DFT results

According to DFT-r2SCAN, ThCr2Si2-type Ir₂YSi₂ (100) (10.0 Å thick) has a specific surface energy of 2.24 J/m2.
According to PW91, the (0001) surface of Cu3Ga (P63/mmc) (6.4 Å film) has a specific surface energy of 1.35 J/m2.
According to DFT-PBEsol, the (11-20) surface of GaAlNAs (P3m1) (3.6 Å film) has a specific surface energy of 0.18 J/m2.
At the DFT-PBEsol level, NbTa₂Si₆ (001) (No. 21) (6.6 Å thick) shows a specific surface energy of 2.63 J/m2.
According to EAM (force field), L10 PtPd (101) (6.7 Å thick) has a specific surface energy of 1.90 J/m2.
At the DFT-PBE level, the (001) surface of HfSnO4 (P21/m) (13.6 Å film) shows a specific surface energy of 1.16 J/m2.
According to MACE-MPA-0 (machine-learned potential), the (100) surface of Ni3Sn2 (Pnma) (10.6 Å film) has a specific surface energy of 1.30 J/m2.
At the DFT-PBE level, ordered W₀.₅Mo₀.₅Si₂ (100) (No. 12) (3.9 Å thick) shows a specific surface energy of 2.33 J/m2.
At the DFT-PBEsol level, the (110) surface of L10 NiFe (P4/mmm) (14.0 Å film) shows a specific surface energy of 2.75 J/m2.
According to DFT (LDA), SnRb₂F₆ (101̄0) (No. 164) (5.4 Å thick) (remark: doubtful: it includes the strain energy of another functional's geometry) has a specific surface energy of 0.29 J/m2.
According to DFT-PBEsol, VNb₂HfC₄ (112̄0) (No. 160) (7.9 Å thick) (remark: doubtful: it includes the strain energy of another functional's geometry) has a specific surface energy of 3.45 J/m2.
According to DFT-PBE, Nb₂S₅ (100) (No. 5) (15.6 Å thick) has a specific surface energy of 0.12 J/m2.
At the revPBE level, tetragonal ZrOS (101) (No. 129) (9.3 Å thick) (remark: doubtful: it includes the strain energy of another functional's geometry) shows a specific surface energy of 1.06 J/m2.
According to EAM (force field), Pd₂Pt₃ (101̄1) (No. 166) (9.5 Å thick) has a specific surface energy of 2.20 J/m2.
According to RPBE, GaIn₂AsSb₂ (010) (No. 44) (6.7 Å thick) has a specific surface energy of 0.38 J/m2.
At the DFT-PBE level, the (100) face of Ba-122 (Fe₂BaAs₂) (7.9 Å thick) (remark: doubtful) shows a specific surface energy of 1.14 J/m2.
At the DFT-PBE level, the (010) surface of HfTiSi4 (Amm2) (7.2 Å film) shows a specific surface energy of 1.91 J/m2.
At the DFT-PBE level, the (010) surface of GaAlN2 (Cm) (6.3 Å film) shows a specific surface energy of 1.90 J/m2.
At the DFT-r2SCAN level, the (010) surface of ZrTiSi2 (P21/m) (7.4 Å film) (remark: doubtful: it includes the strain energy of another functional's geometry) shows a specific surface energy of 1.88 J/m2.
According to SevenNet-0+D3(BJ) (machine-learned potential), AlInO₃ (100) (No. 12) (18.9 Å thick) has a specific surface energy of 0.65 J/m2.
At the DFT (LDA) level, β-tin Si (110) (11.9 Å thick) (remark: doubtful: it includes the strain energy of another functional's geometry) shows a specific surface energy of 1.38 J/m2. Experimentally, Si (Fd-3m) has a surface energy of 1.81 J/m² (single crystal, (110) face, double cantilever beam).
According to DFT-PBEsol, CoScTe (110) (No. 216) (8.6 Å thick) (remark: doubtful: it includes the strain energy of another functional's geometry) has a specific surface energy of 1.37 J/m2.
At the DFT-PBE level, Pb₂Rh (101) (No. 140) (8.8 Å thick) (remark: doubtful: it includes the strain energy of another functional's geometry) shows a specific surface energy of 0.55 J/m2.
At the DFT-PBEsol level, the (11-20) surface of ScGaN2 (P3m1) (6.7 Å film) shows a specific surface energy of 1.47 J/m2.
According to AM05, RhGe (100) (No. 62) (5.7 Å thick) (remark: doubtful: it includes the strain energy of another functional's geometry) has a specific surface energy of 2.26 J/m2.
According to DFT (LDA), the (001) surface of α-CsReO4 (I41/amd) (11.0 Å film) (remark: doubtful: it includes the strain energy of another functional's geometry) has a specific surface energy of 0.19 J/m2.
According to revPBE, the (100) surface of YFe2Si2 (I4/mmm) (5.9 Å film) (remark: doubtful: it includes the strain energy of another functional's geometry) has a specific surface energy of 2.21 J/m2.
At the PBE+D3(BJ) level, the (11-20) surface of CsKBr2 (P-3m1) (7.1 Å film) (remark: doubtful: it includes the strain energy of another functional's geometry) shows a specific surface energy of 0.27 J/m2.
At the SevenNet-0 (machine-learned potential) level, the (010) surface of Ru5Pt (Pmmn) (19.3 Å film) shows a specific surface energy of 2.82 J/m2.
According to DFT-PBEsol, Pt₅PdGe₃ (010) (No. 38) (17.3 Å thick) has a specific surface energy of 1.59 J/m2.
According to DFT-PBEsol, PdTiSi₂ (010) (No. 31) (17.2 Å thick) has a specific surface energy of 1.05 J/m2.
At the DFT-PBE level, the (100) surface of TiSi (Cmmm) (7.3 Å film) (remark: doubtful: it includes the strain energy of another functional's geometry) shows a specific surface energy of 1.46 J/m2.